* Cu2AgAu [Cm]: DFT-r2SCAN unscreened Drude plasma energy 8.13 eV, smallest eigenvalue of the unscreened plasma frequency tensor 7.99 eV, plasmonic FOM (−Re ε/Im ε) at 633 nm 1.6, solar-weighted absorptance of an optically thick sample 20 %, visible light transmission (VLT) through a 10 nm film 43 %, width of the energy range where the principal components of Re ε differ in sign 0.00 eV
* Mn6NiRh5 [Immm]: DFT-r2SCAN Mn-3d N(EF) per eV per Mn atom 0.41, Ni-3d N(EF) per eV per Ni atom 0.14, Rh-4d N(EF) per eV per Rh atom 0.67